DFT results

Sn on Ga's site near the interface of amorphous HfO2 on amorphous InGaZnO4, 2.9 Å into the amorphous InGaZnO4 from interface 1, at a site bonded to 4 O by DFT (r2SCAN) (remark: one site in one model; shallow levels aren't counted) -> equilibrium charge state over the entire bandgap of amorphous InGaZnO4 1 e